Task: estimate the r2SCAN ΔSCF on r2SCAN+rVV10 geometries result for a C atom (bonded to H and 2 C, and to Ir of the surface; C-C 1.49 to 1.51 Å, C-surface Ir 2.08 Å; one of 2 alike) of intact adsorbed CoCp2 on bare Ir(111) surface (adsorbate coverage of 0.98 per nm²) (remark: not checked against measurements; partly dissociated, with a bond stretched by over 18%).
Answer: carbon 1s core-electron binding energy shift (ΔCEBE) from C bonded to 4 H in gaseous CH4, after addition of the work function of the surface without adsorbate -1.62 eV, C 1s binding-energy shift excluding final-state relaxation, with the pre-adsorption surface work function added (reference: C bonded to 4 H in gas-phase CH4) 2.53 eV and relaxation contribution to the C 1s chemical shift relative to C bonded to 4 H in the free CH4 molecule, after addition of the adsorbate-free substrate's work function -4.15 eV

Task: estimate the r2SCAN result for a single interstitial Co atom in a-GeSe2 (for q = 0, averaged over cells with only the lowest-energy site of each counted) (remark: not checked against measurements; a learned potential made the glass; the guest binds to a flaw of the glass in some cells).
Answer: solution energy relative to bulk Co -0.39 eV and formation energy with μ_Co set to the energy of an isolated Co atom -5.01 eV

Q: What does ωB97M-V/SMD//B3LYP-D4 give for the first transition state in the aqueous cleavage of the Hf-N bond of Hf(OH)3-NH2 (a cluster model of the oxidised surface of a nitride of Hf) by F⁻ (3 further explicit waters, etchant at 1 mol/L, a path on which the metal first binds the new group; at this point: Hf-F forms)?
A: The Hf-N Wiberg bond order (bond to the leaving group) is 0.33, the IAO partial charge of the central Hf is 1.67 e, the IAO-derived partial atomic charge on the N being displaced is -0.80 e and the WBI of the forming Hf–F bond is 0.11.

Task: estimate the r2SCAN ΔSCF result for a Se substitutional on O in zinc oxide (charge +2, atom: O with 1 Se at 1.94 Å and 3 Zn at 2.02 to 2.12 Å, 1.9 Å from the defect) (remark: such values missed their lab check; less sure, as charge may have moved towards the hole).
Answer: O 1s core-level binding energy shift from the defect-free crystal 1.71 eV and ΔE_B(O 1s) due to final-state effects (vs. the pristine host) -0.66 eV

Q: What does HSE06 + Boltzmann transport with a constant relaxation time give for ScRu2 (space group P63/mmc) (r2SCAN structure) (remark: the same calculation in r2SCAN missed its lab check on Hall coefficients for a constant mean free path; a component's sign depends on the scattering that is assumed; so anisotropic that a polycrystal's value can lie far from the mean)?
A: The ordinary Hall coefficient R_0 at 295 K in a weak field parallel to a (negative for electron-like carriers) is 2.13 ×10⁻¹⁰ m³/C, the ordinary Hall coefficient R_0 in the low-field limit (T = 295 K, H ∥ c, negative for electrons) is 3.58 ×10⁻¹⁰ m³/C and the 295 K ordinary Hall coeff. (low field, avg. over directions, − for electrons, + for holes) is 2.62 ×10⁻¹⁰ m³/C.

Task: estimate the TASK on r2SCAN geometries result for cubic In2O3 (Ia-3) doped with 1.9×10²¹ cm⁻³ Ti (6.25% of the In sites) (periodic neutral impurity centers of point group 2, first coordination shell of 6 O, pristine r2SCAN lattice vectors, non-SOC calculation) (remark: not checked against measurements; another form is close in energy, and other methods may prefer it; dopant states pin the Fermi level, so the carrier count is an estimate).
Answer: mean energy of the lowest Ti d level in the conduction band (above the valence band edge) 4.23 eV, bottom of the lowest Ti d level in the conduction band (above the valence band edge) 4.10 eV, top of the lowest Ti d level in the conduction band (above the valence band edge) 4.30 eV, filling of the lowest Ti d level in the conduction band 8 % and share on Ti of the lowest Ti d level in the conduction band 69 %

Q: What does transition-state theory on HSE06-D3(BJ)//r2SCAN+rVV10 give for the reaction Mo(CO)6 → Mo(CO)5* + CO at a full inhibitor layer of pyridine (bound by pyridine → pyridine*; 0.9 per nm²) on amorphous Al2O3 surface bearing 7.2 OH groups per nm² (supercell area 1.11 nm², p_gas = 10 Pa) (remark: not checked against measurements; one patch of a glass that a learned potential made; the slab has a lower form; with estimated vibrations)?
A: The log10 of the site-normalized net reaction rate in s⁻¹ at 150 °C, with competing channels neglected is -3.1, the log10 of the site-normalized net reaction rate in s⁻¹ at 250 °C, with competing channels neglected is -2.6 and the log10 of the site-normalized net reaction rate in s⁻¹ at 350 °C, with competing channels neglected is -2.2.

Q: What does transition-state theory on PBEsol with r2SCAN+rVV10's prefactor give for a single ruthenium adatom on copper (100) subjected to 1.5% in-plane biaxial compression (remark: not checked against measurements; the prefactor is assumed, and may be tenfold off)?
A: The surface exchange rate per path for the adatom at 25 °C is 0.0077 s⁻¹, the surface exchange rate per path for the adatom at 100 °C is 6.9 s⁻¹, the surface exchange rate per path for the adatom at 250 °C is 16000 s⁻¹ and the surface exchange rate per path for the adatom at 400 °C is 1.2e+06 s⁻¹.

Q: What does ωB97M-V//ωB97X-D3(BJ) give for the gas-phase dissociation In(tBu)2⁻ → In(tBu) + tBu⁻ (remark: not checked against measurements)?
A: The fragmentation energy at 0 K is 2.28 eV.

Q: What does r2SCAN+rVV10 give for wurtzite-type ZnO with magnesium substituted on 33.3% of the cation sites ((0001) film, equibiaxial strain +2%, one SQS realization, cell contents Zn32Mg16O48) (remark: not checked against measurements)?
A: The electromechanical coupling coefficient k_t² is 23.4 %.

Task: estimate the PBEsol on HSE06 geometries result for an O vacancy (charge +2; 2.0 Å into the amorphous Al2O3 from the interface; nearest its centre are In at 2.5 Å, Al at 2.5 Å and O at 2.5 Å) in a stack of a-Al2O3/a-InGaZnO4 stack (remark: atoms' shifts narrowly missed their lab check; one small model of the interface; includes a wider rearrangement of the stack).
Answer: defect-induced initial-state ΔE_B(In 3d) for one atom at a distance of 2.5 Å from the defect center 0.56 eV, defect-induced initial-state ΔE_B(Al 2p) for one atom at a distance of 2.5 Å from the defect center 0.26 eV, defect-induced initial-state ΔE_B(O 1s) for one atom at a distance of 2.5 Å from the defect center 0.90 eV, defect-induced initial-state ΔE_B(O 1s) for one atom at a distance of 2.6 Å from the defect center -0.81 eV, defect-induced initial-state ΔE_B(O 1s) for one atom at a distance of 2.7 Å from the defect center 0.20 eV and defect-induced chemical shift of the oxygen 1s binding energy (initial state, one atom, lower-valued of 2 environments at 2.8 Å from the defect centre) 0.27 eV

Task: estimate the PBEsol result for the band of the symmetric N-H stretch of weakly hydrogen-bonded NH2 bonded to Si (4 modes per cell) at the reacting site before the step N-MoF5* + N2H4 → N-MoF4(NHNH2)* + HF (earlier: MoF6 binds at N-H and loses F as HF; one surface proton had also moved) on (0001) face of beta-Si3N4 carrying 6.0 NH2 sites and 6.0 NH sites per nm² (lateral cell size 1.5 nm²) (remark: not checked against measurements; rough, from few k-points).
Answer: per-cell infrared absorption intensity summed over x and y in the surface plane 310 km/mol

Task: estimate the r2SCAN+rVV10 + transition-state theory with a kT/h prefactor result for an unsaturated bond on a Ga atom bonded to three N atoms, close to the interface of Al2O3 on Al0.25Ga0.75N(0001) (0.9 Å into the Al0.25Ga0.75N from interface 1, the Ga face, (0001), of Al0.25Ga0.75N against Al2O3, total charge 0, reaction: Ga-H + H′2 → Ga-H′ + HH′) (remark: one path at one site in one model; not checked against measurements).
Answer: log₁₀ of the forward reaction rate (s⁻¹) including zero-point energy at 125 °C -0.3, log₁₀ of the forward reaction rate (s⁻¹) including zero-point energy at 400 °C 5.3, log10 of the ZPE-corrected reverse rate constant in s⁻¹ at 125 °C -5.2 and log10 of the ZPE-corrected reverse rate constant in s⁻¹ at 400 °C 2.4

Q: What does RPBE//rev-vdW-DF2 give for SiH4(ads) → SiH3(ads) + H(ads) on Mo(110) at an O precoverage of 8.0 nm⁻² (simulation cell of 1.12 nm² in the surface plane) (remark: the layer rearranges into a higher form than its reference, and a lower one may exist; the top lies below the separated reactants or products)?
A: The transition-state energy relative to the gas-phase reactant is -1.20 eV.

Q: What does HSE06 give for interstitial Cl in α-Ga2O3 (space group R-3c) (with the pure elements as reservoirs) (remark: a lower state may be missing; an unsure finite-size correction; not checked against measurements)?
A: The E_f(q = +5, E_F = E_VBM) is -1.56 eV.

Q: What does ωB97M-V/C-PCM//B3LYP-D4 give for Si–Si bond cleavage in SiH(GeH3)(SiH3)-SiH3 (SiGe cluster model) by H2O in aqueous solution (direct mechanism in pure water, no adduct, 3 extra explicit H2O) (remark: this method missed its lab check)?
A: The overall free-energy barrier ΔG‡ (25 °C, largest climb from the reactants or any earlier minimum) is 153.6 kJ mol⁻¹ and the base-10 logarithm of the per-bond Eyring rate (s⁻¹) in neat water at 25 °C is -14.1.